formula, system, theory, remark, result
amorphous gallium zinc oxide with an atomic Ga:Zn ratio of 1:1, "O vacancy holding one H (charge 0; as H on metal; the missing O was bonded to 1 Ga and 2 Zn; nearest metals Ga at 1.6 Å, Zn at 1.7 Å, Zn at 2.3 Å, Ga at 3.2 Å and Ga at 3.4 Å)", LAK on r2SCAN geometries, not checked against measurements; a learned potential made the glass; this form is never the stable one in HSE06, "rms EPR linewidth ΔB_rms (whole pattern, In, Ga and H hyperfine structure) 27.9 mT; rms width of the whole ESR spectrum from In, Ga and H hyperfine coupling with the dominant nucleus omitted 2.8 mT; spin-density participation ratio normalised to a cell of about 160 atoms 0.043"
low-density amorphous InGaZnO₄ (4.75 g/cm³), "O vacancy (charge +1; the missing O was bonded to 2 In and 1 Zn; nearest metals In at 2.0 Å, In at 2.5 Å, Zn at 2.7 Å, Ga at 3.3 Å and In at 3.6 Å)", r²SCAN, not checked against measurements; a learned potential made the glass; this form is never the stable one in HSE06, "rms EPR linewidth ΔB_rms (whole pattern, In, Ga and H hyperfine structure) 469.6 mT; rms width of the whole ESR spectrum from In, Ga and H hyperfine coupling with the dominant nucleus omitted 3.7 mT; spin-density participation ratio normalised to a cell of about 170 atoms 0.035"
amorphous gallium zinc oxide with an atomic Ga:Zn ratio of 5:1, "O vacancy (charge +1; the missing O was bonded to 3 Ga; nearest metals Ga at 1.8 Å, Ga at 1.9 Å, Ga at 2.9 Å, Zn at 3.7 Å and Ga at 3.7 Å)", HSE06 on r2SCAN geometries, not checked against measurements; a learned potential made the glass; this form is never the stable one in HSE06, "rms EPR linewidth ΔB_rms (whole pattern, In, Ga and H hyperfine structure) 127.0 mT; rms width of the whole ESR spectrum from In, Ga and H hyperfine coupling with the dominant nucleus omitted 12.0 mT; spin-density participation ratio normalised to a cell of about 170 atoms 0.024"
amorphous gallium zinc oxide with an atomic Ga:Zn ratio of 1:5, "O vacancy (charge +1; the missing O was bonded to 4 Zn; nearest metals Zn at 1.7 Å, Zn at 1.9 Å, Zn at 2.1 Å, Zn at 2.5 Å and Zn at 3.4 Å)", r²SCAN, not checked against measurements; a learned potential made the glass; this form is never the stable one in HSE06, "rms EPR linewidth ΔB_rms (whole pattern, In, Ga and H hyperfine structure) 0.2 mT; rms width of the whole ESR spectrum from In, Ga and H hyperfine coupling with the dominant nucleus omitted 0.1 mT; spin-density participation ratio normalised to a cell of about 150 atoms 0.074"
amorphous In-Ga-Zn oxide (In:Ga:Zn = 5:1:3), "O vacancy (charge +1; the missing O was bonded to 4 In; nearest metals In at 2.0 Å, In at 2.3 Å, In at 2.4 Å, In at 2.6 Å and In at 3.7 Å)", LAK on r2SCAN geometries, not checked against measurements; a learned potential made the glass; it may ionize in a larger cell; this form is never the stable one in HSE06, "rms EPR linewidth ΔB_rms (whole pattern, In, Ga and H hyperfine structure) 369.2 mT; rms width of the whole ESR spectrum from In, Ga and H hyperfine coupling with the dominant nucleus omitted 17.8 mT; spin-density participation ratio normalised to a cell of about 170 atoms 0.040"
amorphous phase of In-Ga-Zn-O with 1:1:4 cation stoichiometry, "O vacancy holding one H (charge 0; as H on metal; the missing O was bonded to 2 Ga and 2 Zn; nearest metals Zn at 1.4 Å, Ga at 1.9 Å, Ga at 2.3 Å, Zn at 2.6 Å and Zn at 3.0 Å)", r²SCAN, not checked against measurements; a learned potential made the glass; this form is never the stable one in HSE06, "rms EPR linewidth ΔB_rms (whole pattern, In, Ga and H hyperfine structure) 48.0 mT; rms width of the whole ESR spectrum from In, Ga and H hyperfine coupling with the dominant nucleus omitted 4.9 mT; spin-density participation ratio normalised to a cell of about 160 atoms 0.050"
amorphous phase of In-Ga-Zn-O with 2:1:1 cation stoichiometry, "O vacancy (charge +1; the missing O was bonded to 1 In, 1 Ga and 1 Zn; nearest metals Ga at 1.6 Å, In at 2.3 Å, Zn at 2.6 Å, Ga at 3.4 Å and Zn at 3.5 Å)", r²SCAN, not checked against measurements; a learned potential made the glass; this form is never the stable one in HSE06, "rms EPR linewidth ΔB_rms (whole pattern, In, Ga and H hyperfine structure) 77.8 mT; rms width of the whole ESR spectrum from In, Ga and H hyperfine coupling with the dominant nucleus omitted 25.6 mT; spin-density participation ratio normalised to a cell of about 170 atoms 0.036"
amorphous In-Zn oxide (In:Zn = 1:2), O vacancy holding one H (charge 0; with one electron trapped on metals), LAK on r2SCAN geometries, not checked against measurements; a learned potential made the glass; such forms are almost never the stable ones; most sites may ionize in a larger cell, "square root of the second central moment of the full In, Ga and H EPR hyperfine pattern (mean over 5 sites) 250.2 mT; total In, Ga and H hyperfine broadening of the ESR signal (1σ), lowest of 5 sites 4.9 mT; SD of the complete ESR hyperfine pattern from In, Ga and H (maximum of 5 sites) 602.8 mT; standard deviation (1σ) across 5 sites of the overall rms ESR linewidth from In, Ga and H hyperfine coupling 220.6 mT"
glassy Ga₂O₃, "O vacancy holding two H (charge +1; as one H on metal and a hydroxyl; the missing O was bonded to 3 Ga; nearest metals Ga at 2.0 Å, Ga at 2.2 Å, Ga at 2.6 Å, Ga at 2.7 Å and Ga at 2.9 Å)", HSE06 on r2SCAN geometries, not checked against measurements; a learned potential made the glass; this form is never the stable one in HSE06, "rms EPR linewidth ΔB_rms (whole pattern, In, Ga and H hyperfine structure) 116.2 mT; rms width of the whole ESR spectrum from In, Ga and H hyperfine coupling with the dominant nucleus omitted 9.2 mT; spin-density participation ratio normalised to a cell of about 180 atoms 0.022"
amorphous phase of In-Ga-Zn-O with 1:4:1 cation stoichiometry, "O vacancy holding one H (charge 0; as H on metal; the missing O was bonded to 1 In, 1 Ga and 2 Zn; nearest metals Zn at 1.7 Å, Zn at 1.9 Å, Ga at 2.2 Å, In at 2.4 Å and Ga at 3.5 Å)", LAK on r2SCAN geometries, not checked against measurements; a learned potential made the glass; this form is never the stable one in HSE06, "rms EPR linewidth ΔB_rms (whole pattern, In, Ga and H hyperfine structure) 71.8 mT; rms width of the whole ESR spectrum from In, Ga and H hyperfine coupling with the dominant nucleus omitted 11.7 mT; spin-density participation ratio normalised to a cell of about 170 atoms 0.040"
amorphous phase of In-Ga-Zn-O with 1:1:2 cation stoichiometry, "O vacancy (charge +1; the missing O was bonded to 1 In, 1 Ga and 2 Zn; nearest metals Zn at 1.8 Å, Ga at 1.9 Å, In at 2.2 Å, Zn at 2.4 Å and In at 3.4 Å)", LAK on r2SCAN geometries, not checked against measurements; a learned potential made the glass; it may ionize in a larger cell; this form is never the stable one in HSE06, "rms EPR linewidth ΔB_rms (whole pattern, In, Ga and H hyperfine structure) 41.5 mT; rms width of the whole ESR spectrum from In, Ga and H hyperfine coupling with the dominant nucleus omitted 14.8 mT; spin-density participation ratio normalised to a cell of about 160 atoms 0.065"
amorphous phase of In-Ga-Zn-O with 1:2:1 cation stoichiometry, O vacancy holding one H (charge 0; with one electron trapped on metals), LAK on r2SCAN geometries, not checked against measurements; a learned potential made the glass; such forms are almost never the stable ones; some sites may ionize in a larger cell, "square root of the second central moment of the full In, Ga and H EPR hyperfine pattern (mean over 13 sites) 372.4 mT; total In, Ga and H hyperfine broadening of the ESR signal (1σ), lowest of 13 sites 59.8 mT; SD of the complete ESR hyperfine pattern from In, Ga and H (maximum of 13 sites) 883.3 mT; standard deviation (1σ) across 13 sites of the overall rms ESR linewidth from In, Ga and H hyperfine coupling 279.8 mT"
amorphous indium zinc oxide with an atomic In:Zn ratio of 2:1, "interstitial H (charge 0; as H on metal; nearest metals Zn at 1.7 Å, Zn at 2.4 Å, In at 2.8 Å, In at 3.1 Å and Zn at 3.2 Å)", HSE06 on r2SCAN geometries, not checked against measurements; a learned potential made the glass; the structure isn't a minimum in HSE06; this form is never the stable one in HSE06, "rms EPR linewidth ΔB_rms (whole pattern, In, Ga and H hyperfine structure) 19.5 mT; rms width of the whole ESR spectrum from In, Ga and H hyperfine coupling with the dominant nucleus omitted 7.0 mT; spin-density participation ratio normalised to a cell of about 170 atoms 0.029"
amorphous In-Ga oxide (In:Ga = 1:5), "interstitial H (charge 0; as H on metal; nearest metals Ga at 2.1 Å, Ga at 2.2 Å, Ga at 2.9 Å, Ga at 2.9 Å and In at 3.1 Å)", LAK on r2SCAN geometries, not checked against measurements; a learned potential made the glass; the structure isn't a minimum in HSE06; this form is never the stable one in HSE06, "rms EPR linewidth ΔB_rms (whole pattern, In, Ga and H hyperfine structure) 21.5 mT; rms width of the whole ESR spectrum from In, Ga and H hyperfine coupling with the dominant nucleus omitted 8.0 mT; spin-density participation ratio normalised to a cell of about 180 atoms 0.021"
amorphous In-Ga-Zn oxide (In:Ga:Zn = 4:1:1), "O vacancy (charge +1; the missing O was bonded to 2 In and 1 Ga; nearest metals In at 1.9 Å, In at 2.0 Å, Ga at 2.8 Å, In at 3.2 Å and In at 4.0 Å)", LAK on r2SCAN geometries, not checked against measurements; a learned potential made the glass; it may ionize in a larger cell; this form is never the stable one in HSE06, "rms EPR linewidth ΔB_rms (whole pattern, In, Ga and H hyperfine structure) 278.4 mT; rms width of the whole ESR spectrum from In, Ga and H hyperfine coupling with the dominant nucleus omitted 154.1 mT; spin-density participation ratio normalised to a cell of about 170 atoms 0.063"
amorphous phase of In-Ga-Zn-O with 1:3:2 cation stoichiometry, "O vacancy holding one H (charge 0; as H on metal; the missing O was bonded to 1 In, 1 Ga and 2 Zn; nearest metals Ga at 1.6 Å, Zn at 1.9 Å, In at 2.6 Å, Zn at 2.6 Å and Zn at 3.6 Å)", HSE06 on r2SCAN geometries, not checked against measurements; a learned potential made the glass; it may ionize in a larger cell; this form is never the stable one in HSE06, "rms EPR linewidth ΔB_rms (whole pattern, In, Ga and H hyperfine structure) 219.7 mT; rms width of the whole ESR spectrum from In, Ga and H hyperfine coupling with the dominant nucleus omitted 4.9 mT; spin-density participation ratio normalised to a cell of about 170 atoms 0.039"